Calculations on the reaction Zr-O + HCl → Zr-Cl + H-O of one molecule with one Zr-O bond in amorphous Zr2Al2O7 (at one 2.32 Å bond picked as typical, with the attacked Zr bonded to 8 O, and the leaving O to 2 Al and 2 Zr at angles of 95°, 97° and 107° to the bond, before the molecule comes) with r2SCAN+rVV10 (remark: a learned potential made the glass) yield a Bader charge of the attacked Zr of 2.69 e and a Bader charge of the leaving O of -1.51 e.